Calculated properties

[vdW-DF-cx] Pd4Au3Ag2In3 in P-3m1, at 12 GPa: calculated E_gap = 0.00 eV
[TPSS] rhombohedral Mg2NaBO3F2 in R32, at p = 5 GPa: calculated E_gap = 4.62 eV
[GLLB-SC] trigonal GeSi3 in P3m1, (0001) in-plane biaxial strain of -1.2%: calculated E_gap = 0.73 eV
[PBE] monoclinic ZnHg2Te3 in C2, (100) in-plane biaxial strain of +2%: calculated E_gap = 0.31 eV
[LAK] trigonal Ti2ZrN3 in P-3m1, uniaxially strained by -1.5% along [0001]: calculated E_gap = 0.00 eV
[r2SCAN] monoclinic AlGa3InY3N8 in Pm, uniaxially strained by +3% along [001]: calculated E_gap = 1.47 eV
[PBEsol] Hg5Zn3SSe7 in R3m: calculated E_gap = 0.00 eV
[GW (G0W0@PBEsol)] Tl3SbTe3 in R3m: calculated E_gap = 0.51 eV
[PBE] orthorhombic GaIn2AsSb2 in Imm2, uniaxially strained by +2.25% along [010]: calculated E_gap = 0.00 eV
[AM05] tetragonal silica (SiO2) in P42/mnm, lattice parameters set to GeO2 values: calculated E_gap = 2.55 eV; vs measured: unstrained SiO2 (quartz, P3121): band gap 9.0 eV (approximate)
[HSE06] tetragonal lanthanum oxytelluride (La2O2Te) in I4/mmm, (001) in-plane biaxial strain of +2%: calculated E_gap = 2.79 eV
[LDA+U] AgCuF4 in P21/c, +2.4% shear strain between [001] and [010]: calculated E_gap = 0.00 eV